Formula & Space group & System & Method & Remark & Result \\
\hline
monoclinic ordered Sn0.5Ge0.25Si0.25O2 & P2/m & - & DFT (PBE) & doubtful: it includes the strain energy of another functional's geometry & energy of mixing ΔE_mix (reference states: Ge3SiO8 and Sn3SiO8, both in space group P2/m) 23.77 meV atom⁻¹ \\
CdHgSeTe & P3m1 & (11-20) surface, 11.4 Å film & PBEsol+D3(BJ) & - & ionization potential (IP) 5.21 eV \\
NbBSi2 & R3m & (11-20) surface, 4.7 Å film & DFT (PBEsol) & - & average nearest-neighbor distance ⟨dNN⟩ 2.184 angstrom; separation of the film's two opposite outermost atomic planes 3.877 angstrom; minimum atomic pair distance r_min 2.007 angstrom \\
monoclinic Ge4Ni7PdSi4 & Pm & - & MACE-MPA-0 (machine-learned potential) & - & polycrystalline shear modulus in the Voigt-Reuss-Hill approximation 60.31 GPa; E_VRH 158.8 GPa; VRH Poisson's ratio 0.316 \\